DFT results

HISS predicts that BaReF6 (R-3m) has a total magnetic moment per atom of 0.38 μ_B/atom.